Q: What does GGA-PBEsol give for the Ti-W-Ir compound TiW2Ir [P42/mmc]?
A: The elastic stiffness c33 is 522.1 GPa, the elastic stiffness c44 is 98.91 GPa, the Poisson's ratio (Voigt–Reuss–Hill average) is 0.303, the longitudinal sound speed in the polycrystalline material is 5.290 km s⁻¹, the aggregate shear-wave velocity V_S is 2.811 km s⁻¹ and the Debye temperature (elastic) is 377.1 K.

Q: What does GGA-PBEsol give for the Ta-Al compound Ta3Al2 [P4/mbm]?
A: The elastic stiffness c33 is 279.7 GPa, the elastic stiffness c44 is 142.4 GPa, the Poisson's ratio (Voigt–Reuss–Hill average) is 0.240, the longitudinal sound speed in the polycrystalline material is 5.326 km s⁻¹, the aggregate shear-wave velocity V_S is 3.114 km s⁻¹ and the Debye temperature (elastic) is 403.4 K.

Q: What does LDA give for the Mg-Rh-Cu compound Mg3RhCu2 [P4/mmm]?
A: The elastic stiffness c33 is 116.2 GPa, the elastic stiffness c44 is 72.82 GPa, the Poisson's ratio (Voigt–Reuss–Hill average) is 0.310, the longitudinal sound speed in the polycrystalline material is 5.154 km s⁻¹, the aggregate shear-wave velocity V_S is 2.705 km s⁻¹ and the Debye temperature (elastic) is 370.7 K.

Q: What does GGA-PBEsol give for TiNbSnC (titanium niobium tin carbide) [P-6m2]?
A: The elastic stiffness c33 is 283.8 GPa, the elastic stiffness c44 is 108.2 GPa, the Poisson's ratio (Voigt–Reuss–Hill average) is 0.275, the longitudinal sound speed in the polycrystalline material is 6.128 km s⁻¹, the aggregate shear-wave velocity V_S is 3.415 km s⁻¹ and the Debye temperature (elastic) is 459.7 K.